Simulation summary

Compound & Functional & Remark & Nearest-neighbour distance to W at the saddle point for the most facile hop [angstrom] & Height above the topmost atom of the clean surface at the saddle point of the lowest-barrier hop [angstrom] & Bader charge at the transition state for the most favourable hop [e] & Size of the adatom's Hirshfeld spin moment at the activated state of the easiest hop [Bohr magnetons] \\
\hline
a single W adatom on W(110) with Pd in a quarter of its top layer & r2SCAN+rVV10 & the added element's arrangement is assumed & 2.31 & 1.74 & 0.08 & 0.00 \\